Computed values

Task: estimate the HSE06 result for C12H8BrF3N2O3 in P-1, no. 2.
Answer: calculated band gap 3.03 eV

Q: What does r2SCAN+rVV10 give for ScYRb2Te4 in P2/m, no. 10?
A: The electron density of states mass is 1.4 m_e, the effective density of conduction states at 300 K is 4.1e+19 per cm³, the distance to the next conduction band is 0.02 eV, the hole mass is 0.49 m_e, the hole density of states mass is 1.0 m_e and the effective density of valence states at 300 K is 2.5e+19 per cm³.